First-principles data

CrTiNbN₃ [P3̄m1, #164], uniaxial strain ∥ [0001]: +2.4% by PET-OMat-S (machine-learned potential) => energy difference ΔE with respect to the unstrained lattice 3.192 meV atom⁻¹, stress along the uniaxial loading direction (positive for tension) 4.468 GPa
graphite (carbon) [P6₃/mmc, #194], +2% isotropic strain within the (0001) plane by r²SCAN+rVV10 (remark: doubtful) => frequency of the lowest Γ-point optical mode (negative values denote imaginary frequencies) 39.06 1/cm